Calculated properties

formula; space group; functional; result
cubic titanium trihydride; Fm3̄m; r2SCAN meta-GGA; V/N 5.6 Å³/atom
Li2ZnZrO4; I-4m2; r2SCAN meta-GGA; computed direct gap E_g^dir 3.95 eV
hexagonal barium gold hydride (BaAu₂H); P6̄m2; r2SCAN meta-GGA; "crystallographic density D_x 9.97 g/cc; cohesive energy per atom 3.43 eV atom⁻¹; total DOS at the Fermi energy 0.176 per eV per atom"
rhombohedral intermetallic SrLaAl₄; R3̄m; DFT (PBEsol); V/N 22.3 Å³/atom
monoclinic potassium tantalum molybdenum sulfide (K₂TaMo₅S₆); Pm; r2SCAN+rVV10; "signed spin polarisation of the current (majority +, minority −) 0.0 %; Fermi velocity (RMS average) 3.92 10⁵ m/s; smallest principal value of the plasma frequency tensor 0.24 eV; product of bulk resistivity and electron mean free path 63.7 10⁻¹⁶ Ω m²; product of bulk resistivity and mean free path along the most favourable axis 21.8 10⁻¹⁶ Ω m²; ω_p,max 3.33 eV"
tetragonal intermetallic Li₄Hg; I4/m; r2SCAN, for the best-conducting or the mean polarisation; energy ħω_pl of the lowest plasma resonance (highest-conductivity or mean polarisation) 7.29 eV
cubic intermetallic Ti₂NbIn; Fm3̄m; r2SCAN+rVV10; computed energy band gap 0.00 eV
tetragonal thallium bismuth titanium oxide (TlBiTi₂O₆); I4mm; r2SCAN meta-GGA; net magnetic moment μ 0.00 μ_B/atom